Simulation summary

According to PBEsol ΔSCF on r2SCAN geometries, a complex of substitutional Ba on the Hf site and substitutional Sn on the Hf site in m-HfO2 (charge -2, atom: Ba with 7 O at 2.39 to 2.65 Å, part of the defect) (remark: such values missed their lab check, which had only other elements) has a Ba 3d core-level binding energy shift relative to substitutional Ba on the Hf site in charge state -2 of 0.13 eV.